{"formula": "GaPO4 (gallium(III) phosphate)", "sg": "P1", "xc": "r2SCAN", "energy of formation [eV/atom]": -2.3, "measured": "GaPO4 (trigonal, P3121): formation enthalpy -1413 kJ/mol"}
{"formula": "Pd6Sn2B", "sg": "Fm-3m", "xc": "r2SCAN", "net moment [μB/atom]": 0.0}
{"formula": "Na5Be2B3O9", "sg": "P1", "xc": "a learned potential, which relaxed it where DFT didn't", "volume, as a learned potential alone relaxes it [Å³ per atom]": 10.20, "formation energy, as a learned potential alone relaxes it [eV per atom]": -2.514, "energy above rivals, as a learned potential alone relaxes it [meV per atom]": 53}
{"formula": "Sc2Pt", "sg": "I4/mcm", "xc": "PBE", "density [g/cm³]": 7.49, "energy above competing phases [meV/atom]": 176, "cohesive energy [eV/atom]": 5.39, "states at Fermi level [per eV per atom]": 1.29}
{"formula": "Al2Se2S", "sg": "Imm2", "xc": "HSE06", "calculated least direct gap [eV]": 3.18}
{"formula": "PdF3 (palladium(II) hexafluoropalladate(IV))", "sg": "R-3", "xc": "HSE06", "calculated band gap [eV]": 2.8}
{"formula": "WTc3N4Cl8", "sg": "C2", "xc": "r2SCAN", "remark": "the magnetic order is undecided", "net moment [μB/atom]": 0.1}
{"formula": "Ca2BeWN4", "sg": "C2", "xc": "r2SCAN+rVV10", "bulk modulus [GPa]": 113}
{"formula": "CsCoBr3", "sg": "P63/mmc", "xc": "PBEsol+U", "remark": "without LO-TO splitting", "top optical phonon [cm-1]": 219}
{"formula": "Bi5Mn3Fe3O18", "sg": "P1", "xc": "r2SCAN+U", "calculated band gap [eV]": 1.6}
{"formula": "EuLuCuS3", "sg": "Cmcm", "xc": "r2SCAN", "density [g/cm³]": 6.56, "energy above competing phases [meV/atom]": -13, "cohesive energy [eV/atom]": 5.12}
{"formula": "Ta4B2O13", "sg": "P-1", "xc": "PBE", "energy of formation [eV/atom]": -2.7}
{"formula": "ramsdellite MnO2", "sg": "Pnma", "case": "element: Li", "xc": "r2SCAN+U", "mean binding energy of Li in the voids [eV per atom]": 3.27, "mean voltage on filling with Li [V]": 3.27, "swelling on filling with Li [%]": 14.6, "Li atoms taken up per formula unit": 0.5, "energy above rivals once filled with Li [meV per atom]": 34}
{"formula": "LaCrOSe2", "sg": "Pnma", "xc": "HSE06", "calculated band gap [eV]": 1.3}
{"formula": "MgCoGa2", "sg": "Pnma", "xc": "r2SCAN", "net moment [μB/atom]": 0.0}
{"formula": "Cu3MnFeS4", "sg": "I-42m", "xc": "r2SCAN", "density [g/cm³]": 4.59, "energy above competing phases [meV/atom]": 48, "cohesive energy [eV/atom]": 4.00}